Simulation summary

Compound & Case & Theory & Remark & Result \\
\hline
bare (0001)-oriented ruthenium surface & Cl atom (bonded to Ti, and to 2 Ru of the surface; one of 2 alike) of intact adsorbed TiCl4, at a coverage of 0.99/nm² & r2SCAN ΔSCF on r2SCAN+rVV10 geometries & its lab check passed, but had no case like this & core-level Cl 2p3/2 binding energy (from the Fermi level, calibrated to one measured line) 198.93 eV \\
OH-terminated α-quartz SiO₂(0001) with 9.7 OH nm⁻² as geminal silanols & Cl atom (bonded to Al; one of 3 alike) of intact adsorbed AlCl3, at a coverage of 0.70/nm² & PBEsol ΔSCF on r2SCAN+rVV10 geometries & its lab check passed, but had no case like this & core-level Cl 2p3/2 binding energy (from the vacuum level of the adsorbate-free surface, calibrated to one measured line) 204.74 eV \\
amorphous Al₂O₃ with a surface fluorine density of 7.2 nm⁻² & Cl atom (bonded to Ti, and to Al of the surface; Cl-Ti 2.37 Å, Cl-surface Al 2.51 Å) of intact adsorbed TiCl4, at a coverage of 0.90/nm² & r2SCAN ΔSCF on r2SCAN+rVV10 geometries & its lab check passed, but had no case like this; one small patch, and a learned potential made the glass; the surface is metastable, as it has a lower form; partly dissociated, with a bond stretched by over 18%; a bond of the surface opens & core-level Cl 2p3/2 binding energy (from the vacuum level of the adsorbate-free surface, calibrated to one measured line) 205.11 eV \\
bare Ir(111) & Cl atom (in Cl2Ga; bonded to Ga) of reacted GaCl3 (split into Cl2Ga (on Ir) and Cl (on Ir)), coverage 0.98 per nm² & r2SCAN ΔSCF on r2SCAN+rVV10 geometries & its lab check passed, but had no case like this; other products may be lower & core-level Cl 2p3/2 binding energy (from the Fermi level, calibrated to one measured line) 198.02 eV \\
Si(110), with one H on each top Si atom & Cl atom (in Cl2HMoO2; bonded to Mo; one of 2 alike) of reacted MoO2Cl2 (turned into Cl2HMoO2 (with H from the slab, on Si)), coverage 0.80 per nm² & HSE06 ΔSCF on r2SCAN+rVV10 geometries & its lab check passed, but had no case like this; other products may be lower; less sure, as electrons probably drifted into a level that the hole pulls down; a charge-transfer final state, so the main line may lie higher & core-level Cl 2p3/2 binding energy (from the vacuum level of the adsorbate-free surface, calibrated to one measured line) 203.37 eV \\
pristine (001) facet of m-HfO₂ & Cl atom (bonded to Hf of the surface; accepting an H bond from O) of reacted HCl (split into Cl (on Hf) and H (on O)), at a coverage of 0.95/nm² & HSE06 ΔSCF on r2SCAN+rVV10 geometries & its lab check passed, but had no case like this; the surface is metastable, as it has a lower form; other products may be lower & core-level Cl 2p3/2 binding energy (from the vacuum level of the adsorbate-free surface, calibrated to one measured line) 204.45 eV \\